Formula, Case, Theory, Remark, Result
amorphous phase of Zn2SiO4, "reaction Si-O + H2 → Si-H + H-O of one molecule with one Si-O bond, at one 1.6 Å bond picked for a low transition state, with the attacked Si bonded to 4 O, and the leaving O to 1 Si and 1 Zn at an angle of 109° to the bond", transition-state theory on r2SCAN+rVV10, "not checked against measurements; a learned potential made the glass; the search is unsure in glasses with a metal; reducing the cations instead may be far more favourable; the highest of 2 saddles; rough, as the saddle's unstable mode wasn't resolved; a higher saddle may lie on the way; no tunnelling or back reaction", "base-10 logarithm of the per-bond reaction rate in s⁻¹ under equilibrium with the gas phase (p = 1 bar, T = 400 °C) -3.2; base-10 logarithm of the per-bond reaction rate in s⁻¹ under equilibrium with the gas phase (p = 1 bar, T = 900 °C) 0.8"
"a-SiOₓ (x = 1.75, Si40O70 model)", "reaction Si-Si + NH3 → Si-NH2 + H-Si of one molecule with one Si-Si bond, at one 2.32 Å bond picked as typical, with the attacked Si bonded to 3 O and 1 Si, and the leaving Si to 2 O and 2 Si at angles of 106°, 106° and 117° to the bond", transition-state theory on r2SCAN+rVV10, not checked against measurements; the glass is a bond-switching model; other bonds change too; the search may have missed a lower form; no tunnelling or back reaction, "base-10 logarithm of the per-bond reaction rate in s⁻¹ under equilibrium with the gas phase (p = 1 bar, T = 400 °C) -16.9; base-10 logarithm of the per-bond reaction rate in s⁻¹ under equilibrium with the gas phase (p = 1 bar, T = 900 °C) -7.7"
amorphous phase of Y2O3, "reaction Y-O + H2 → Y-H + H-O of one molecule with one Y-O bond, at one 2.32 Å bond picked for a low transition state, with the attacked Y bonded to 6 O, and the leaving O to 3 Y at angles of 96° and 131° to the bond", transition-state theory on r2SCAN+rVV10, not checked against measurements; a learned potential made the glass; other bonds change too; the search is unsure in glasses with a metal; no tunnelling or back reaction, "base-10 logarithm of the per-bond reaction rate in s⁻¹ under equilibrium with the gas phase (p = 1 bar, T = 400 °C) 4.3; base-10 logarithm of the per-bond reaction rate in s⁻¹ under equilibrium with the gas phase (p = 1 bar, T = 900 °C) 5.2"
amorphous SrTiO3, "reaction Ti-O + NH3 → Ti-NH2 + H-O of one molecule with one Ti-O bond, at one 1.78 Å bond picked as typical, with the attacked Ti bonded to 4 O, and the leaving O to 1 Ti and 3 Sr at angles of 99°, 108° and 133° to the bond", transition-state theory on r2SCAN+rVV10, not checked against measurements; a learned potential made the glass; other bonds change too; may be several orders of magnitude too high; the search is unsure in glasses with a metal; the attacked bond doesn't fully break; no tunnelling or back reaction, "base-10 logarithm of the per-bond reaction rate in s⁻¹ under equilibrium with the gas phase (p = 1 bar, T = 25 °C) -25.7"
"amorphous SiOC (9 at.% C, no H, modeled as Si42C10O64)", "reaction Si-O + CH3OH → Si-OCH3 + H-O of one molecule with one Si-O bond, at one 1.67 Å bond picked for a low transition state, with the attacked Si bonded to 4 O, and the leaving O to 2 Si at an angle of 158° to the bond", transition-state theory on r2SCAN+rVV10, not checked against measurements; the glass is a bond-switching model; other bonds change too; no tunnelling or back reaction, "base-10 logarithm of the per-bond reaction rate in s⁻¹ under equilibrium with the gas phase (p = 1 bar, T = 400 °C) 7.8; base-10 logarithm of the per-bond reaction rate in s⁻¹ under equilibrium with the gas phase (p = 1 bar, T = 900 °C) 6.6"
amorphous Ta2O5, "reaction Ta-O + H2S → Ta-SH + H-O of one molecule with one Ta-O bond, at one 1.94 Å bond picked for a low product, with the attacked Ta bonded to 6 O, and the leaving O to 2 Ta at an angle of 133° to the bond", transition-state theory on r2SCAN+rVV10, not checked against measurements; a learned potential made the glass; other bonds change too; may be several orders of magnitude too high; the search is unsure in glasses with a metal; the attacked bond doesn't fully break; a higher saddle may lie on the way; no tunnelling or back reaction, "base-10 logarithm of the per-bond reaction rate in s⁻¹ under equilibrium with the gas phase (p = 1 bar, T = 25 °C) -58.5"
amorphous phase of Hf2Si2O5N2, "reaction Hf-O + NH3 → Hf-NH2 + H-O of one molecule with one Hf-O bond, at one 2.02 Å bond picked for a low transition state, with the attacked Hf bonded to 6 O, and the leaving O to 2 Hf at an angle of 104° to the bond", transition-state theory on r2SCAN+rVV10, "not checked against measurements; a learned potential made the glass; other bonds change too; may be several orders of magnitude too high; the search is unsure in glasses with a metal; rough, as the saddle's unstable mode wasn't resolved; includes a lasting rearrangement of the glass; no tunnelling or back reaction", "base-10 logarithm of the per-bond reaction rate in s⁻¹ under equilibrium with the gas phase (p = 1 bar, T = 25 °C) 7.2"
amorphous TiSi2O6, "reaction Ti-O + NH3 → Ti-NH2 + H-O of one molecule with one Ti-O bond, at one 2.18 Å bond picked for a low product, with the attacked Ti bonded to 6 O, and the leaving O to 3 Ti at angles of 92° and 98° to the bond", transition-state theory on r2SCAN+rVV10, not checked against measurements; a learned potential made the glass; other bonds change too; the search is unsure in glasses with a metal; no tunnelling or back reaction, "base-10 logarithm of the per-bond reaction rate in s⁻¹ under equilibrium with the gas phase (p = 1 bar, T = 400 °C) 3.7; base-10 logarithm of the per-bond reaction rate in s⁻¹ under equilibrium with the gas phase (p = 1 bar, T = 900 °C) 4.3"